Computed values

Ti4AlPN2 (P-6m2)
functional: DFT (r2SCAN)
formation energy: -1.41 eV/atom

SrCu2P4 (I4/mmm)
functional: DFT (r2SCAN)
formation energy: -0.46 eV/atom

Co5Zn3 (Cmmm)
functional: DFT (r2SCAN)
formation energy: 0.05 eV/atom

Cs2PdF4 (P4/mmm)
functional: DFT (r2SCAN)
formation energy: -2.38 eV/atom

Rb4CoH6 (Im-3m)
functional: DFT (r2SCAN)
formation energy: -0.19 eV/atom

Sc5Co4Ru (P4/mmm)
functional: DFT (r2SCAN)
formation energy: -0.36 eV/atom

Y3BC3 (Cmcm)
functional: DFT (r2SCAN)
formation energy: -0.58 eV/atom

FeNi12In3 (P4/mmm)
functional: DFT (r2SCAN)
formation energy: -0.06 eV/atom

Ni5RhGe2 (Pbam)
functional: DFT (r2SCAN)
formation energy: -0.24 eV/atom

C18H28Cl2F10P2Pd (P-1)
functional: r2SCAN+rVV10
formation energy: -0.52 eV/atom

Li2Nd2Ge3 (Cmcm)
functional: DFT (r2SCAN)
formation energy: -0.79 eV/atom

Nb2Co12As7 (P-6)
functional: DFT (r2SCAN)
formation energy: -0.17 eV/atom

LiCoS4 (P21/c)
functional: DFT (r2SCAN)
formation energy: -0.63 eV/atom

Ag3MoCl7 (Cm)
functional: r2SCAN+U+rVV10
formation energy: -0.77 eV/atom

Ag2InAsS4 (P1)
functional: DFT (r2SCAN)
formation energy: -0.31 eV/atom

C5H6NO3P (Pna21)
functional: r2SCAN+rVV10
formation energy: -0.60 eV/atom